DFT results

At the ωB97X-D3(BJ) level, gaseous RuOCl3 (name: trichlorooxoruthenium) shows a zero-point vibrational energy of 0.191 eV, a lowest harmonic vibrational frequency of 80 cm⁻¹ and a highest ν_harm of 1071 cm⁻¹.
According to ωB97X-D3(BJ), gaseous InMe3(py)⁺ (doublet, cation of: trimethyl(pyridine)indium) has a zero-point vibrational energy of 5.358 eV.
According to ωB97X-D3(BJ), gaseous Co(CO)2(NO)(OH2) (name: aquadicarbonyl(nitrosyl)cobalt) has a zero-point vibrational energy of 1.299 eV.
At the ωB97X-D3(BJ) level, gaseous Ti(SiCl3)Cl3⁺ (doublet, rearranged, cation of: trichloro(trichlorosilyl)titanium) shows a zero-point vibrational energy of 0.313 eV, a lowest harmonic vibrational frequency of 11 cm⁻¹ and a highest ν_harm of 722 cm⁻¹.
According to ωB97X-D3(BJ), gaseous SbBr⁺ (doublet, cation of: antimony monobromide) has a zero-point vibrational energy of 0.021 eV and an ωe of 335 cm⁻¹.
According to ωB97X-D3(BJ), gaseous AsOI⁺ (doublet, cation of: iodooxoarsenic) has a zero-point vibrational energy of 0.089 eV.
According to ωB97X-D3(BJ), gaseous SeO2 (name: selenium dioxide) has a zero-point vibrational energy of 0.156 eV.
According to ωB97X-D3(BJ), gaseous 4-NCC6H4NH2⁻ (doublet, anion of: 4-aminobenzonitrile) (remark: more diffuse functions might bind the anion more; the ion is at best metastable) has a zero-point vibrational energy of 3.052 eV.
According to ωB97X-D3(BJ), gaseous GeCl2(OH)2⁻ (doublet, anion of: dichlorodihydroxygermane) has a zero-point vibrational energy of 0.813 eV, a lowest harmonic vibrational frequency of 92 cm⁻¹ and a highest ν_harm of 3862 cm⁻¹.
At the ωB97X-D3(BJ) level, gaseous TiCl3I (name: trichloroiodotitanium) shows a zero-point vibrational energy of 0.146 eV, a lowest harmonic vibrational frequency of 94 cm⁻¹ and a highest ν_harm of 520 cm⁻¹.
At the ωB97X-D3(BJ) level, gaseous InHMe (name: hydrido(methyl)indium) shows a zero-point vibrational energy of 1.080 eV, a lowest harmonic vibrational frequency of 69 cm⁻¹ and a highest ν_harm of 3176 cm⁻¹.
According to ωB97X-D3(BJ), gaseous NbBr4⁺ (singlet, cation of: niobium tetrabromide) has a zero-point vibrational energy of 0.117 eV, a lowest harmonic vibrational frequency of 79 cm⁻¹ and a highest ν_harm of 392 cm⁻¹.
According to ωB97X-D3(BJ), gaseous InMe2(NiPr2)⁻ (doublet, anion of: (diisopropylamido)dimethylindium) has a zero-point vibrational energy of 7.171 eV.
According to ωB97X-D3(BJ), gaseous PH2(SH) (name: (sulfanyl)phosphine) has a zero-point vibrational energy of 0.753 eV, a lowest harmonic vibrational frequency of 225 cm⁻¹ and a highest ν_harm of 2762 cm⁻¹.
According to ωB97X-D3(BJ), gaseous TiCl2(OMe)2⁺ (doublet, cation of: dichlorodimethoxotitanium) has a zero-point vibrational energy of 2.283 eV.
According to ωB97X-D3(BJ), gaseous IrCp(CO)(NH3)⁻ (doublet, in loosely held pieces, anion of: ammine(carbonyl)(cyclopentadienyl)iridium) has a zero-point vibrational energy of 3.449 eV.